Simulation summary

| compound | space group | theory | formation energy from the elements [eV/atom] | measured |
|---|---|---|---|---|
| SrCdO2 | No. 123 | vdW-DF2 | -2.19 | - |
| CaSiF6 | R-3 | LDA | -3.81 | CaSiF6 (tetragonal): formation enthalpy -3.659 eV/atom (298.15 K) |